Computed values

According to DFT (r2SCAN), a Zn atom (bonded to 4 O; 3.91 Å from the defect) at interstitial H (charge -1; as H on metal; nearest metals Zn at 1.7 Å, Zn at 1.8 Å, Ga at 3.3 Å, In at 3.5 Å and In at 3.6 Å) in amorphous InGaZnO4 of low density (5.24 g/cm³) (remark: not checked against measurements; a learned potential made the glass; usually not the lowest form at this charge; includes a lasting rearrangement of the glass; without the cell's charged background, about 0.2 eV higher per unit of positive charge; with the core hole its sign may differ) has an initial-state Zn 1s core-level binding energy shift relative to the Zn average in the defect-free film of 0.17 eV and a Zn 1s binding energy shift without final-state effects, relative to the same atom in the absence of the defect of -0.22 eV.